SiH4 on Cl-precovered Mo(110) (8.9 Cl/nm²), surface cell area 1.12 nm² by optB88-vdW//rev-vdW-DF2 (remark: the same calculation in rev-vdW-DF2 missed its lab check on clean surfaces; an adsorbed state may be short-lived; it may split as it lands; it binds differently on the clean surface) => change in adsorption energy relative to the clean surface (positive = weaker binding) 2.01 eV